Simulation summary

- freestanding (010)-oriented monoclinic Hf0.5Zr0.5O2 (P21/c) thin film with a thickness of 6 cation layers, Hf and Zr in alternate planes, with 2 HCl taken up on each face per 27 Å² cell: one-shot HSE06 on r²SCAN+rVV10 orbitals and geometries (remark: not checked against measurements; sensitive to the arrangement of H) IP − IP_bare (each from the bulk valence band edge and averaged over both faces) 0.32 eV
- free-standing (101) slab of tetragonal (P42/nmc) ZrO2 with 5 cation layers, indexed on a 3.6 × 3.6 × 5.2 Å cell, with 3 HCl taken up on each face per 45 Å² cell: one-shot HSE06 on r²SCAN+rVV10 orbitals and geometries (remark: not checked against measurements; sensitive to the arrangement of H) IP − IP_bare (each from the bulk valence band edge and averaged over both faces) 0.88 eV
- self-standing TiO2(001) film of 6 cationic layers derived from the bulk brookite structure, indexed on a 9.2 × 5.4 × 5.1 Å cell, with 2 × (O replaced by NH) on each face per 50 Å² cell: one-shot HSE06 on r²SCAN+rVV10 orbitals and geometries (remark: not checked against measurements; sensitive to the arrangement of H) IP − IP_bare (each from the bulk valence band edge and averaged over both faces) -0.72 eV
- free-standing (101) slab of polar orthorhombic (Pca21) HfO2 with 8 cation layers, polar axis c, with 3 × (O added as a peroxide) on each face per 36 Å² cell: one-shot HSE06 on r²SCAN+rVV10 orbitals and geometries (remark: not checked against measurements; it may have no barrier to the lower form; only metastable) IP − IP_bare (each from the bulk valence band edge and averaged over both faces) 1.21 eV